Computed values

DFT (PBEsol) predicts that the Ru-Ir compound RuIr [P-6m2] has a (ρλ)_ab of 5.090 10⁻¹⁶ Ω m² and a ρ × λ parallel to the c axis of 4.843 10⁻¹⁶ Ω m².

DFT (PBEsol) predicts that the Ti-Cu-Sn compound TiCu2Sn [I4/mmm] (at the lattice parameters of TiPd2Sn) has a (ρλ)_ab of 11.69 10⁻¹⁶ Ω m² and a ρ × λ parallel to the c axis of 10.99 10⁻¹⁶ Ω m².

SOGGA11 predicts that BaCa [R-3m] has a (ρλ)_ab of 28.89 10⁻¹⁶ Ω m² and a ρ × λ parallel to the c axis of 44.59 10⁻¹⁶ Ω m².

DFT (PBEsol) predicts that the Ca-Ti-Ga compound CaTiGa [P4/nmm] has a (ρλ)_ab of 15.00 10⁻¹⁶ Ω m², a ρ × λ parallel to the c axis of 56.39 10⁻¹⁶ Ω m², a Poisson's ratio (Voigt–Reuss–Hill average) of 0.308, a longitudinal sound velocity v_l (polycrystalline) of 4.591 km/s, a transverse acoustic velocity v_T in polycrystalline form of 2.419 km/s and a Debye temperature (elastic) of 285.8 K.

DFT (PBEsol) gives the lanthanum copper telluride LaCuTe [P-6m2] (at the lattice parameters of LaPdTe) a (ρλ)_ab of 77.53 10⁻¹⁶ Ω m² and a ρ × λ parallel to the c axis of 66.42 10⁻¹⁶ Ω m².

DFT (PBEsol) predicts that the calcium lanthanum nickel arsenide CaLaNi2As2 [P-3m1] has a (ρλ)_ab of 16.59 10⁻¹⁶ Ω m², a ρ × λ parallel to the c axis of 806.8 10⁻¹⁶ Ω m², a Poisson's ratio (Voigt–Reuss–Hill average) of 0.290, a longitudinal sound velocity v_l (polycrystalline) of 4.840 km/s, a transverse acoustic velocity v_T in polycrystalline form of 2.632 km/s and a Debye temperature (elastic) of 325.7 K.

DFT (PBEsol) gives Co2 Ge1 P1 Sr1 [I4mm] a (ρλ)_ab of 14.73 10⁻¹⁶ Ω m², a ρ × λ parallel to the c axis of 17.60 10⁻¹⁶ Ω m², a Poisson's ratio (Voigt–Reuss–Hill average) of 0.249, a longitudinal sound velocity v_l (polycrystalline) of 4.814 km/s, a transverse acoustic velocity v_T in polycrystalline form of 2.781 km/s and a Debye temperature (elastic) of 360.7 K.

DFT (PBEsol) gives the yttrium platinum silicide Y2Pt3Si [R-3m] a (ρλ)_ab of 23.94 10⁻¹⁶ Ω m², a ρ × λ parallel to the c axis of 9.317 10⁻¹⁶ Ω m², a Poisson's ratio (Voigt–Reuss–Hill average) of 0.293, a longitudinal sound velocity v_l (polycrystalline) of 4.731 km/s, a transverse acoustic velocity v_T in polycrystalline form of 2.560 km/s and a Debye temperature (elastic) of 326.9 K.

DFT (r2SCAN) predicts that MoSiC2 [R3m] has a (ρλ)_ab of 15.61 10⁻¹⁶ Ω m² and a ρ × λ parallel to the c axis of 51.79 10⁻¹⁶ Ω m².

DFT (r2SCAN) gives the Sr-Pd-Zn-Ga compound SrPdZnGa [R3m] a (ρλ)_ab of 13.46 10⁻¹⁶ Ω m² and a ρ × λ parallel to the c axis of 52.05 10⁻¹⁶ Ω m².

DFT (r2SCAN) gives the scandium nitride Sc2N [R-3m] a (ρλ)_ab of 9.642 10⁻¹⁶ Ω m² and a ρ × λ parallel to the c axis of 40.70 10⁻¹⁶ Ω m².

DFT (PBEsol) predicts that the Sr-Pd-Mg compound SrPdMg [P-6m2] (at the lattice parameters of SrPdIn) has a (ρλ)_ab of 14.69 10⁻¹⁶ Ω m² and a ρ × λ parallel to the c axis of 23.24 10⁻¹⁶ Ω m².

DFT (PBEsol) gives Al2 La1 Si1 Sn1 [P3m1] a (ρλ)_ab of 14.02 10⁻¹⁶ Ω m², a Poisson's ratio (Voigt–Reuss–Hill average) of 0.326, a longitudinal sound velocity v_l (polycrystalline) of 4.644 km/s, a transverse acoustic velocity v_T in polycrystalline form of 2.360 km/s and a Debye temperature (elastic) of 273.7 K.

DFT (r2SCAN) predicts that YRuSi [P-6m2] has a (ρλ)_ab of 12.17 10⁻¹⁶ Ω m² and a ρ × λ parallel to the c axis of 13.15 10⁻¹⁶ Ω m².

DFT-LDA gives WIr [P4/mmm] a (ρλ)_ab of 7.174 10⁻¹⁶ Ω m² and a ρ × λ parallel to the c axis of 9.295 10⁻¹⁶ Ω m².

DFT (PBEsol) gives fluorite-type CoSi2 [Fm-3m] (-1% biaxial strain in the (001) plane) a (ρλ)_ab of 9.312 10⁻¹⁶ Ω m², a ρ × λ parallel to the c axis of 8.905 10⁻¹⁶ Ω m², a strain energy per atom of 1.756 meV/atom and an average in-plane normal stress (+ tensile, − compressive) of -2.291 GPa.